DFT results

Task: estimate the ωB97X-D3(BJ) result for the reactant complex of the gas-phase protolysis Mo(NH2)3Cl2 + NH3 → Mo(NH2)4Cl + HCl (doublet).
Answer: d(H–Cl) for the bond formed by the reaction 2.68 Å and Mayer bond order (MBO) of the H–Cl bond created during the reaction 0.00

Task: estimate the ωB97X-D3(BJ) result for gas-phase HCl addition to Ta((CH3)3CN)(N(CH3)2)3 forming Ta((CH3)3CNH)(N(CH3)2)3Cl.
Answer: H–Cl distance in the product (broken bond) 2.53 Å, Mayer bond index for the cleaved H-Cl bond in the product 0.00, new Ta–Cl bond length in the product 2.48 Å, product Mayer bond order for the newly created Ta–Cl bond 0.87, new H–N bond length in the product 1.01 Å and product Mayer bond order for the newly created H–N bond 0.91

Q: What does ωB97X-D3(BJ) give for the gas-phase silylation TS for IrCl3 + SiH2Cl2 → Ir(SiHCl2)Cl2 + HCl (S = 1 pathway, step 2 of 2)?
A: The d(H–Cl) for the bond formed by the reaction is 1.68 Å and the Mayer bond order (MBO) of the H–Cl bond created during the reaction is 0.36.

Task: estimate the ωB97X-D3(BJ) result for the reactant complex (RC) of WO2Cl2 + (CH3)2NNH2 → WO2(CH3N(CH3)NH)Cl + HCl, a gas-phase protolysis (calculated as a singlet).
Answer: d(H–Cl) for the bond formed by the reaction 2.51 Å and Mayer bond order (MBO) of the H–Cl bond created during the reaction 0.04

Task: estimate the ωB97X-D3(BJ) result for the transition state for the gas-phase protolysis reaction TaCl5 + HBr → TaBrCl4 + HCl (singlet-state reaction).
Answer: incipient H–Cl bond distance 1.59 Å and MBO(H···Cl) for the bond being formed 0.41